DFT results

Within PBEsol, S substituting for O in La5Si3O (space group Fmmm) (1 in 4) (remark: doubtful: two programs disagree under PBEsol) is found to have a substitution energy of 2.84 eV.
Nitrogen-site selenium (Se_N) (site 1 of 2) in gamma-Nb4N3 (space group I4/mmm) (1 in 15) was studied in SOGGA11, where its density of electronic states g(E) within roughly 0.4 eV on either side of the Fermi level equals 0.420 states/eV per atom.
Within r²SCAN, the (010) surface of Au2GaTe3 (space group Cc) (19.7 Å film) is found to have a WF of 5.12 eV.
A (101) surface slab of Hf3Ru2Pd (about 12 Å thick ({310} on the underlying cubic axes), with Fe for the outermost Ru) was studied in HSE06, where its density of electronic states g(E) within roughly 0.2 eV on either side of the Fermi level equals 0.456 states/eV per atom, its spin polarisation in the vicinity of the Fermi level equals 15.02 % and its highest spin magnetic moment among all atomic sites equals 2.260 Bohr magnetons.